Sc6As2PSe3 (C2/m, no. 12), +2.4% [100] uniaxial strain, lateral dimensions fixed | r²SCAN | lowest Γ-point phonon frequency excluding acoustic modes (imaginary reported as negative): 99.21 cm-1
BaAl2SiSe6 (P1, no. 1) | GGA-PBEsol | Voigt–Reuss–Hill shear modulus: 15.37 GPa | Hill-averaged Young's modulus: 39.53 GPa | frequency of the highest optical mode at Γ in the computed cell: 431.8 cm-1 | Voigt-Reuss-Hill Poisson ratio ν_VRH: 0.286 | polycrystalline longitudinal sound velocity: 3.388 km s⁻¹ | polycrystalline shear wave velocity: 1.853 km s⁻¹
Rb2PdO2 (Immm, no. 71) | GGA-PBEsol | static ε_r: 9.9
HfZrTaN3 (C2/c, no. 15) | r²SCAN+rVV10 | V/N: 11.3 A^3/atom